DFT results

The reaction SiH2* → SiH* + H* (decomposition of an adsorbed fragment; the group's H moves to a surface Ge atom that is bonded to its site) bridging neighbouring atoms of two dimers in one row (Si and Si) on otherwise clean Si<sub>0.5</sub>Ge<sub>0.5</sub>(001)-(2×1) strained to the Si lattice constant (−2.0%) (surface cell area 2.36 nm²) was studied in RPBE//r²SCAN+rVV10 (remark: not checked against measurements; one random arrangement of the alloy; the reference surface relaxed to a lower form), where its Δ<sub>r</sub>E equals 0.56 eV and its reaction energy for forming the product at the most favorable site found equals 0.12 eV. Within RPBE//rev-vdW-DF2, the decomposition of surface-bound SiHF to surface-bound SiH and fluorine adatom on Mo(321) (remark: not checked against measurements) is found to have a reaction energy for separately adsorbed reactants and products of -0.44 eV. Within rev-vdW-DF2, the reaction NHNH* → 2 NH* on N-terminated ε-TaN(10-11) (remark: not checked against measurements) is found to have a reaction energy for separately adsorbed reactants and products of -1.96 eV. the decomposition of surface-bound CH<sub>3</sub>C(O)CHC(CH<sub>2</sub>)O to surface-bound CH<sub>2</sub>C(O)CHC(CH<sub>2</sub>)O and hydrogen adatom on Ru(0001) was studied in rev-vdW-DF2 (remark: not checked against measurements), where its reaction energy for separately adsorbed reactants and products equals -0.60 eV. The reaction O-H* + HfCp(NMe2)3 → O-Hf(C5H5)(NMe2)2* + HNMe2 (HfCp(NMe2)3 = (cyclopentadienyl)tris(dimethylamido)hafnium) on amorphous SiO<sub>2</sub> with 4.1×10¹⁴ OH/cm² (1.45 nm² surface unit cell) was studied in optB88-vdW//r²SCAN+rVV10 (remark: not checked against measurements; one patch of a glass that a learned potential made; the slab has a lower form), where its final-state energy with products adsorbed, relative to reactants at infinite separation equals -2.23 eV, its net reaction energy with reactants and products at infinite separation equals -1.95 eV and its desorption energy E<sub>des</sub> of the gas-phase product equals 0.28 eV. Within RPBE//rev-vdW-DF2, the decomposition of surface-bound CH<sub>2</sub>C(CH<sub>2</sub>)OH to surface-bound CH<sub>2</sub>C(CH<sub>2</sub>)O and hydrogen adatom on Cu(111) (remark: not checked against measurements) is found to have a reaction energy for separately adsorbed reactants and products of 0.27 eV. The etch step (*N)SiF3 + HF(g) + HF(g) → *NH + HF(g) + SiF4(g) (HF breaking the last Si-N back bond, with a second HF as the proton's relay; once the site has reacted with 2 HF) on a-Si<sub>3</sub>N<sub>4</sub> slab carrying 4.3 F and 4.3 NH per nm² of surface (scission of the 1.68 Å bond at the Si with starting bonds Si-F 1.57, 1.57, 1.58 Å and Si-N 1.68 Å, in-plane cell area 1.16 nm²) was studied in RPBE//r²SCAN+rVV10 (remark: not checked against measurements; its edge-sharing tetrahedra may be unusually reactive; one patch of a glass that a learned potential made; one site of one small amorphous model; the reference surface relaxed to a lower form; the surface is metastable, as it has a lower form), where its reaction energy ΔE<sub>r</sub> (free reactants → free products) equals -0.75 eV, its adsorbed product complex energy with respect to the isolated reactants equals -0.71 eV and its energy required to desorb both gaseous products equals -0.04 eV. Within RPBE//rev-vdW-DF2, the reaction cyclo[CH2CH2CH2CH2CH2CH]* → cyclo[CH2CH2CH2CH2CHCH]* + H* on Al-terminated γ-TiAl(110) (remark: not checked against measurements) is found to have a reaction energy for separately adsorbed reactants and products of 0.03 eV. Within rev-vdW-DF2, the COOH* ⟶ CO* + OH* dissociation on the mixed Ru/Si-terminated (110) facet of RuSi (CsCl type) (remark: not checked against measurements) is found to have a reaction energy for separately adsorbed reactants and products of -0.90 eV. The reaction B-O + H2 → B-H + H-O of one molecule with one B-O bond in borophosphosilicate glass with three B and two P to 14 Si (modelled as Si28B6P4O75) (lowest found in a search over such bonds) was studied in PBE0-D3(BJ) on r²SCAN+rVV10 geometries (remark: the same calculation in r2SCAN+rVV10 missed its lab check on reaction energies; the glass is a bond-switching model), where its product-state energy with the free molecule plus empty glass as the zero of energy (negative = more stable) equals 0.32 eV. Within optB88-vdW//rev-vdW-DF2, dissociation of adsorbed CO into adsorbed C and O atoms on the Ni/Si-terminated NiSi(111) surface (remark: not checked against measurements; the surface itself rearranges) is found to have a reaction energy for separately adsorbed reactants and products of -1.08 eV. Within optB88-vdW//rev-vdW-DF2, the reaction Ni(CH2CHCH2)(Cp)* → Ni(CH2CCH2)(Cp)* + H* on Si-terminated NiSi2(111) (remark: this method puts whole depositions too far uphill) is found to have a reaction energy for separately adsorbed reactants and products of -0.45 eV. Within RPBE//rev-vdW-DF2, the reaction NH2* → NH* + H* on Al/Ni-terminated NiAl(110) (remark: not checked against measurements) is found to have a reaction energy for separately adsorbed reactants and products of -0.01 eV. Within optB88-vdW//rev-vdW-DF2, the reaction cyclo[CCH2CH2CHCH(O)CH2CH2CH]* + O* → cyclo[CCCH2CH2CH(O)CHCH2CH2]* + OH* on Ir(211) (remark: not checked against measurements) is found to have a reaction energy for separately adsorbed reactants and products of -0.23 eV. Within r²SCAN+rVV10//rev-vdW-DF2, surface decomposition of BBB* to B2* + B* on the Si termination of TaSi<sub>2</sub>(10-12) (remark: not checked against measurements; the surface itself rearranges) is found to have a reaction energy for separately adsorbed reactants and products of -0.07 eV. hydrogen transfer from C<sub>2</sub>H<sub>5</sub>* to the Sc/Si-terminated ScSi(010) surface (c < a < b axis convention) to give CH<sub>3</sub>CH* and H* was studied in r²SCAN+rVV10//rev-vdW-DF2 (remark: not checked against measurements), where its reaction energy for separately adsorbed reactants and products equals 0.98 eV. The reaction H* + H* → H2(g) (recombinative desorption) at two bonded surface atoms (Ga-H and N-H) on −3.0% in-plane-strained GaN(10-10) with no spectator adsorbates (surface cell area 1.24 nm²) was studied in RPBE//r²SCAN+rVV10 (remark: not checked against measurements), where its reaction energy including product desorption equals 1.62 eV, its reaction energy ΔE before by-product desorption, products adsorbed equals 1.68 eV and its desorption energy E<sub>des</sub> (gaseous product) equals -0.06 eV. The reaction Hacac → C5H7O2* + H* (by C-H scission, with further changes of bonds; Hacac = acetylacetone (enol)) on bare TiSi<sub>2</sub> (C54) (001) (1.57 nm² surface unit cell) was studied in RPBE//r²SCAN+rVV10 (remark: not checked against measurements; other bonds change too; the slab has a lower form), where its final-state energy with products adsorbed, relative to reactants at infinite separation equals 0.58 eV. the reaction Ru(acac)3* + H* → Ru(acac)2* + Hacac* on Al-terminated RuAl(100) (Hacac: acetylacetone (enol), acac: acetylacetonate) was studied in optB88-vdW//rev-vdW-DF2 (remark: this method puts whole depositions too far uphill), where its reaction energy for separately adsorbed reactants and products equals -4.16 eV. Within RPBE//rev-vdW-DF2, the reaction Co(iPr-amd)2* + H* → Co(iPr-amd)* + HiPr-amd* on Si-terminated CoSi2(111) (HiPr-amd: N,N'-diisopropylacetamidine, iPr-amd: N,N'-diisopropylacetamidinate) (remark: this method puts whole depositions too far uphill) is found to have a reaction energy for separately adsorbed reactants and products of -3.28 eV. H transfer from adsorbed HCOOH to adsorbed acac, giving Hacac* + HCOO*, on Co(0001) (Hacac: acetylacetone (enol), acac: acetylacetonate) was studied in rev-vdW-DF2 (remark: not checked against measurements), where its reaction energy for separately adsorbed reactants and products equals -0.16 eV. Within optB88-vdW//rev-vdW-DF2, SiHCl* → SiH* + Cl* on the Si-terminated (10-11) surface of hexagonal MoSi<sub>2</sub> (remark: not checked against measurements) is found to have a reaction energy for separately adsorbed reactants and products of -0.41 eV. the decomposition of surface-bound CH<sub>3</sub>NHCH<sub>2</sub>C to surface-bound CH<sub>3</sub>NHCHC and hydrogen adatom on Ni(111) was studied in optB88-vdW//rev-vdW-DF2 (remark: not checked against measurements), where its reaction energy for separately adsorbed reactants and products equals -0.10 eV. Within r²SCAN+rVV10//rev-vdW-DF2, the transfer of one fluorine atom from adsorbed Mo(NH)F to the Mo/N-terminated β-Mo<sub>2</sub>N(001) surface to leave adsorbed Mo(NH) (remark: this method puts whole depositions too far uphill; the program warned about an electronic state) is found to have a reaction energy for separately adsorbed reactants and products of 1.16 eV.